{"formula": "α-cristobalite SiO2(101) with 4.9 single silanols per nm²", "case": "reaction O-Hf(NEt2)3* → O-HfH(NEt2)2* + EtN=CHMe (β-hydride elimination; following O-H* + Hf(NEt2)4 → O-Hf(NEt2)3* + HNEt2; the grafted Hf is bonded to one O and one OH of the surface), 1.63 nm² cell", "xc": "transition-state theory on rev-vdW-DF2//r2SCAN+rVV10", "remark": "not checked against measurements; the products lie above the transition state", "log10 of the rate constant of crossing the barrier in s⁻¹ (100 °C)": -9.5, "log10 of the rate constant of crossing the barrier in s⁻¹ (200 °C)": -4.8, "log10 of the rate constant of crossing the barrier in s⁻¹ (300 °C)": -1.7, "log10 of the rate constant of crossing the barrier in s⁻¹ (400 °C)": 0.4}
{"formula": "elementary step cyclo[CH(O)CHCHCHCHCH]* + O* -> cyclo[CCHCH(O)CHCHCH]* + OH* on the Ir(211) surface", "xc": "RPBE//rev-vdW-DF2", "remark": "not checked against measurements", "reaction energy (each species adsorbed separately) [eV]": 0.64}
{"formula": "C in place of one Ti atom 0.2 Å below the TiN(100) surface", "case": "C displaced from the lattice site after relaxation", "xc": "r2SCAN+rVV10 on rescaled rev-vdW-DF2 geometries", "remark": "the same calculation in rev-vdW-DF2 missed its lab check on pure metals; a host atom moved far off its site; reference state: run without spin, though it may be magnetic", "segregation energy (from the like site 4.2 Å deep, negative if this site is favored) [eV]": -2.39}
{"formula": "Cd-alloyed SrTiO₃ perovskite with 1 Cd on the Sr sublattice per 4 formula units", "case": "stress-free, space group P1, pseudocubic axes a ≤ b ≤ c", "xc": "DFT (PBEsol)", "remark": "the same calculation in PBEsol on the r2SCAN+rVV10 structure missed its lab check", "optical permittivity along a": 6.38, "optical permittivity along b": 6.59, "optical permittivity along c": 6.30}
{"formula": "a free-standing (101) film of 8 cation layers cut from polar orthorhombic (Pca21) Hf0.5Zr0.5O2", "case": "polar axis c, Hf and Zr in alternate planes, with 1 × (OH⁻ added on the positive face and H⁺ added on the negative face) per 37 Å² cell", "xc": "r2SCAN+rVV10", "remark": "not checked against measurements", "spacing between cation layers 7 and 8 (counted from the polarization's positive face) [Å]": 1.631}
{"formula": "CNH₂* on Si-terminated t-MoSi₂(112)", "xc": "r2SCAN+rVV10//rev-vdW-DF2", "remark": "the same calculation in rev-vdW-DF2 missed its lab check", "formation energy (against CH4(g), NH3(g) and H2(g)) [eV]": 1.73}
{"formula": "AlN (aluminium nitride)", "case": "Ru at the Al position (Ru(Al)), ground-state structure at each charge state q", "xc": "DFT (r2SCAN)", "remark": "the spin is unsure; not checked against measurements", "relaxation volume (charge -1, Fermi level at the valence band top) [Å³]": 6.5, "relaxation volume (charge -1, Fermi level at the conduction band bottom) [Å³]": -0.2, "slope of the formation energy with tensile biaxial strain in the (001) plane (charge -1, Fermi level at the valence band top) [meV/%]": -348, "slope of the formation energy with tensile strain under uniaxial stress along [100] (charge -1, Fermi level at the valence band top) [meV/%]": -124}
{"formula": "the reaction Co(tmeda)Cl2* → Co(CH3N(CH2)CH2CH2N(CH3)CH3)Cl2* + H* on Co/Si-terminated CoSi(100)", "case": "tmeda: tetramethylethylenediamine", "xc": "RPBE//rev-vdW-DF2", "remark": "this method puts whole depositions too far uphill", "reaction energy (each species adsorbed separately) [eV]": 0.73}